DFT results

| Crystal | Space group | Method | Harmonic average of the effective mass of holes over crystal directions [m₀] |
|---|---|---|---|
| orthorhombic AlGaYN₃ | Imm2 | DFT (PBEsol) | 0.404 |